PBEsol ΔSCF on HSE06 geometries run on non-crystalline HfO₂ layer over a non-crystalline InGa₃Zn₂O₈ underlayer, In atom (bonded to 5 O at 2.05 to 2.26 Å; 2.3 Å from the defect's centre; 1.3 Å into the amorphous InGa3Zn2O8 from the interface) at an O vacancy with added 2 F (charge 0; 0.3 Å into the amorphous HfO2 from the interface) in a stack (remark: atoms' shifts narrowly missed their lab check; one small model of the interface) finished: core-level In 3d binding-energy shift (relative to the mean line inside the amorphous InGa3Zn2O8 without the defect) = -0.12 eV, initial-state part of the In 3d shift (relative to the mean line inside the amorphous InGa3Zn2O8 without the defect) = -0.12 eV, final-state (screening) part of the In 3d shift (relative to the mean line inside the amorphous InGa3Zn2O8 without the defect) = 0.00 eV
LAK ΔSCF on r²SCAN geometries run on amorphous InGaZnO4 of low density (4.75 g/cm³), In atom (with a share of the trapped electrons; neighbours O at 2.12, 2.17 and 2.22 Å; H at 2.22 Å; nearest metal In at 2.92 Å; 1.65 Å from the defect) at an O vacancy holding one H (charge -1; as H on metal; the missing O was bonded to 3 In; nearest metals In at 1.7 Å, In at 1.7 Å, In at 2.2 Å, Zn at 3.1 Å and Zn at 3.3 Å) (remark: not checked against measurements; a learned potential made the glass; it may ionize in a larger cell; metals trap two of the electrons, and in HSE06 such forms are almost never as stable as charge +1; without the cell's charged background, about 0.2 eV higher per unit of positive charge) finished: core-level In 3d binding-energy shift (relative to its element's mean in the defect-free film) = -0.76 eV
PBEsol ΔSCF on HSE06 geometries run on non-crystalline Al₂O₃ layer over a non-crystalline InGaZn₄O₇ underlayer, In atom (bonded to 6 O at 2.12 to 2.47 Å; bonded to the added O; 0.5 Å into the amorphous InGaZn4O7 from the interface) at interstitial O (charge -2; 0.3 Å into the amorphous Al2O3 from the interface) in a stack (remark: atoms' shifts narrowly missed their lab check; one small model of the interface; includes a wider rearrangement of the stack; atoms move off their sites) finished: core-level In 3d binding-energy shift (relative to the mean line inside the amorphous InGaZn4O7 without the defect) = 0.13 eV, initial-state part of the In 3d shift (relative to the mean line inside the amorphous InGaZn4O7 without the defect) = 0.00 eV, final-state (screening) part of the In 3d shift (relative to the mean line inside the amorphous InGaZn4O7 without the defect) = 0.13 eV
HSE06 ΔSCF on r²SCAN geometries run on non-crystalline In-Zn oxide of metal composition In:Zn = 1:3, In atom (neighbours O at 2.07, 2.22, 2.27, 2.27 and 2.37 Å; H at 1.73 Å; nearest metal Zn at 2.90 Å; 1.73 Å from the defect) at an O vacancy with one H 3.4 Å away (charge -1; as H on metal; the missing O was bonded to 3 In and 1 Zn; the metals nearest to the vacant site are In at 1.7 Å, Zn at 2.0 Å, Zn at 2.2 Å, Zn at 2.7 Å and Zn at 3.0 Å) (remark: not checked against measurements; a learned potential made the glass; it may ionize in a larger cell; metals trap two of the electrons, and in HSE06 such forms are almost never as stable as charge +1; without the cell's charged background, about 0.2 eV higher per unit of positive charge) finished: core-level In 3d binding-energy shift (relative to its element's mean in the defect-free film) = -0.24 eV
r²SCAN ΔSCF run on non-crystalline In-Ga oxide of metal composition In:Ga = 3:1, In atom (neighbours O at 2.07, 2.09, 2.15, 2.20 and 2.21 Å; nearest metal In at 3.28 Å), sample 5, generated by quenching, no defect introduced (remark: not checked against measurements; a learned potential made the glass) finished: core-level In 3d binding-energy shift (relative to its element's mean in the defect-free film) = 0.28 eV
LAK ΔSCF on r²SCAN geometries run on In₂O₃ (amorphous), In atom (neighbours O at 2.15, 2.18, 2.24 and 2.25 Å; H at 1.74 Å; nearest metal In at 3.18 Å; 1.74 Å from the defect) at two interstitial H from a split H2 (charge 0; as one H on metal and a hydroxyl; the metals nearest to either H are In at 1.7 Å, In at 2.7 Å, In at 2.8 Å, In at 2.9 Å and In at 3.2 Å) (remark: not checked against measurements; a learned potential made the glass; includes a lasting rearrangement of the glass) finished: core-level In 3d binding-energy shift (relative to its element's mean in the defect-free film) = 0.16 eV
r²SCAN ΔSCF on HSE06 geometries run on non-crystalline SiO₂ layer over a non-crystalline InGaZnO₄ underlayer, In atom (bonded to 5 O at 2.02 to 2.15 Å; 4.2 Å from the defect's centre; 4.7 Å into the amorphous InGaZnO4 from the interface) at interstitial O (charge +1; spin moment 1 μB; 2.7 Å into the amorphous InGaZnO4 from the interface) in a stack (remark: atoms' shifts narrowly missed their lab check; one small model of the interface; the mean of any spin-split line; includes a wider rearrangement of the stack) finished: core-level In 3d binding-energy shift (relative to the same atom without the defect) = 0.14 eV
PBEsol ΔSCF on r²SCAN geometries run on indium phosphide, oxygen substitutional on phosphorus neighboring an oxygen substitutional on phosphorus, charge 0, atom: In with 2 O at 2.69 to 2.70 Å and 2 P at 2.74 Å, 2.7 Å from the defect (remark: such values missed their lab check, which had only other elements; one k-point can split like atoms by about 0.3 eV) finished: core-level In 3d binding-energy shift (relative to the perfect crystal) = -0.31 eV
HSE06 ΔSCF on r²SCAN geometries run on non-crystalline In-Ga oxide of metal composition In:Ga = 1:2, In atom (neighbours O at 2.09, 2.10, 2.14, 2.18, 2.26 and 2.36 Å; nearest metal Ga at 2.92 Å), sample 8, generated by quenching, no defect introduced (remark: not checked against measurements; a learned potential made the glass) finished: core-level In 3d binding-energy shift (relative to its element's mean in the defect-free film) = -0.31 eV
HSE06 ΔSCF on r²SCAN geometries run on non-crystalline In-Zn oxide of metal composition In:Zn = 1:2, metal with a share of the trapped electrons at interstitial H (charge -1; with two electrons trapped on metals) (remark: not checked against measurements; a learned potential made the glass; without the cell's charged background, about 0.2 eV higher per unit of positive charge; most sites may ionize in a larger cell; most sites include a lasting rearrangement of the glass; most sites are probably less stable than at charge +1) finished: core-level In 3d binding-energy shift (relative to its element's mean in the defect-free film, mean over 32 sites where that is In) = -0.44 eV, core-level In 3d binding-energy shift (relative to its element's mean in the defect-free film, lowest of 32 sites where that is In) = -1.01 eV, core-level In 3d binding-energy shift (relative to its element's mean in the defect-free film, highest of 32 sites where that is In) = 0.27 eV, core-level In 3d binding-energy shift (relative to its element's mean in the defect-free film, mean over the 12 sites where it's bonded to 3 O) = -0.33 eV, core-level In 3d binding-energy shift (relative to its element's mean in the defect-free film, mean over the 16 sites where it's bonded to 4 O) = -0.53 eV, core-level In 3d binding-energy shift (relative to its element's mean in the defect-free film, mean over the 4 sites where it's bonded to 5 O) = -0.38 eV
LAK ΔSCF on r²SCAN geometries run on non-crystalline In-Zn oxide of metal composition In:Zn = 2:1, In atom (neighbours O at 2.07, 2.08, 2.09 and 2.13 Å; nearest metal Zn at 3.22 Å; 2.43 Å from the defect) at an O vacancy (charge +2; the missing O was bonded to 3 In; nearest metals In at 2.4 Å, In at 2.5 Å, Zn at 2.8 Å, In at 3.2 Å and In at 3.4 Å) (remark: not checked against measurements; a learned potential made the glass; without the cell's charged background, about 0.2 eV higher per unit of positive charge) finished: core-level In 3d binding-energy shift (relative to its element's mean in the defect-free film) = 0.42 eV
LAK ΔSCF on r²SCAN geometries run on amorphous In-Ga-Zn oxide (In:Ga:Zn = 3:2:1), In atom (neighbours O at 2.04, 2.11, 2.23, 2.23 and 2.36 Å; H at 1.78 Å; nearest metal Ga at 3.09 Å; 1.78 Å from the defect) at interstitial H (charge -1; as H on metal; nearest metals In at 1.8 Å, In at 2.2 Å, Zn at 2.8 Å, In at 3.2 Å and Ga at 3.4 Å) (remark: not checked against measurements; a learned potential made the glass; usually not the lowest form at this charge; without the cell's charged background, about 0.2 eV higher per unit of positive charge) finished: core-level In 3d binding-energy shift (relative to its element's mean in the defect-free film) = -0.84 eV